Computed values

Formula & Symmetry & System & Functional & Remark & A_iso(⁶⁹Ga) [MHz] & Axial hyperfine coupling constant b of ⁶⁹Ga (with A∥ = a + 2b) [MHz] \\
\hline
beta-Ga₂O₃ & - & substitutional Cr on the Ga site, charge +1, spin 1, on the Ga site with 6 O at a mean 2.00 Å, about Cs symmetry, nucleus: Ga with 4 O at 1.83 to 1.89 Å, 3.44 Å from the atom with the most spin, mean of 2 alike & PBEsol on HSE06 geometries & the isotropic part lacks core polarization & 7.40 & 0.68 \\
GaN & - & vacancy on the N sublattice next to a vacancy on the Ga sublattice, charge +2, spin 1, about Cs symmetry, nucleus: Ga with 4 N at 1.87 to 1.97 Å, 4.67 Å from the atom with the most spin & DD-PBE0 on HSE06 geometries & the isotropic part lacks core polarization & -12.6 & 1.08 \\
InGaZnO4 & P2/m & Al on Zn's site next to N on O's site, Ga and Zn ordered in rows, charge +1, spin 1/2, on the O site with 2 Ga and 2 Zn at a mean 2.03 Å, about Cs symmetry, nucleus: Ga with 4 O at 1.87 to 2.17 Å and 1 N at 1.96 Å, 1.96 Å from the atom with the most spin, mean of 2 alike & r2SCAN on HSE06 geometries & the isotropic part lacks core polarization; in a test radical the isotropic part was over 25% off the all-electron value & -112 & -1.93 \\
zinc-blende GaAs & F-43m & F on As's site, charge +1, spin 1/2, about Cs symmetry, nucleus: Ga with 3 As at 2.40 to 2.42 Å, 4.21 Å from the atom with the most spin & DD-PBE0 on HSE06 geometries & this charge is never the stable one; the isotropic part lacks core polarization & 38.7 & 18.2 \\